DFT results

| Crystal | Theory | Remark | Standard reduction potential vs SHE [V] |
|---|---|---|---|
| single-electron reduction of the [Ni(NH3)6]³⁺ complex to [Ni(NH3)6]²⁺ in water | r2SCAN-D4/SMD//B3LYP-D4 with 12 explicit outer waters | the method's mean absolute error on like measurements is 0.30 V | 0.88 |
| the aqueous half-reaction [WOF3(OH)(H2O)]⁻ + H⁺ + e⁻ ⇌ [WF3(OH)2(H2O)]⁻ | PBE0-D3(BJ)/SMD//B3LYP-D4 with 12 explicit outer waters | the method's mean absolute error on like measurements is 0.19 V; a species may have a lower form | -0.82 |